Computed values

We ran DFT (PBEsol) on a Hf substitutional on Ti in L10 titanium aluminide (1 of 16 replaced) and found that its substitution energy is 0.19 eV.

When Zn10S2TeSe7 (C2) (middle pair) is calculated with DD-RSH-CAM+SOC, the theoretical widest gap near the Fermi level is 2.590 eV and the theoretical gap between filled and empty levels is 2.590 eV.

When a Sn substitutional on Mg in tetragonal Mg2YPd5 (I4/mmm) (1 of 8 replaced) is calculated with hybrid DFT (HSE06), the density of states within about 0.4 eV of the Fermi level is 0.266 states/eV per atom.

When triclinic MoSCl3 (P-1) is calculated with r2SCAN+rVV10, the largest spin moment on one atom is 0.762 μB.

When As substituting for S in Ag2Al2STe3 (C2) (1 in 4) is calculated with hybrid DFT (HSE06), the theoretical widest gap near the Fermi level is 1.304 eV, the net spin moment of the cell is 1 μB and the largest spin moment on one atom is 0.288 μB.

We ran DFT (PBEsol) on a (100) slab of monoclinic FeNi4 (C2/m) (10.7-Å-thick slab) and found that its density of states within about 0.2 eV of the Fermi level is 1.308 states/eV per atom, its spin polarisation near the Fermi level is -73.54 % and its largest spin moment on one atom is 2.739 μB.

When Y substituting for Am in AmSb (R-3m) (1 in 14) is calculated with rVV10, the density of states within about 0.4 eV of the Fermi level is 2.046 states/eV per atom, the spin polarisation near the Fermi level is 6.75 %, the net spin moment of the cell is 6.309 μB and the largest spin moment on one atom is 6.228 μB.

We ran rVV10 on monoclinic CaBiBS4 (C2/m) and found that its hole mass (harmonic mean over directions) is 0.626 m_e.

When Br substituting for Se in Cu2GaAlSe4 (I-42m) (1 in 16) is calculated with hybrid DFT (HSE06) (remark: doubtful), the theoretical widest gap near the Fermi level is 1.005 eV, the net spin moment of the cell is 0.000 μB and the largest spin moment on one atom is 0.000 μB. In the lab, undoped CuAl0.5Ga0.5Se2 (alloy) shows a band gap of 2.21 eV (single crystal, 10 K, from A exciton series, wavelength-modulated reflectivity).

When a (100) slab of tetragonal Au5Ag2Cu (I4/mmm) (4.0-Å-thick slab) is calculated with DFT (r2SCAN), the theoretical band gap is 0.00 eV.

We ran DFT-LDA on a (101) slab of tetragonal Mg3Zr4 (I4/mmm) (9.1-Å-thick slab) and found that its theoretical band gap is 0.00 eV.

We ran hybrid DFT (HSE06) on tetragonal TaPd2Cu (P4/mmm) and found that its theoretical band gap is 0.00 eV.

We ran hybrid DFT (HSE06) on orthorhombic La2AgZn4Ge3 (C222) and found that its density of states within about 0.4 eV of the Fermi level is 0.211 states/eV per atom.

When the (101) surface of tetragonal scheelite BiVO4 (I41/a) (9.3 Å film) is calculated with r2SCAN+D3(BJ)-ATM, the surface energy is 0.55 J/m2.

We ran DFT (PBEsol) on rhombohedral Ti2Co3Ir (R-3m) and found that its density of states within about 0.4 eV of the Fermi level is 1.409 states/eV per atom.

We ran DFT (r2SCAN) on a Ga substitutional on Zn in rhombohedral Zn2SbNi3O8 (R-3m) (1 of 4 replaced) (remark: not the ground state) and found that its density of states within about 0.4 eV of the Fermi level is 0.204 states/eV per atom, its spin polarisation near the Fermi level is 70.63 %, its net spin moment of the cell is 11 μB and its largest spin moment on one atom is 1.572 μB.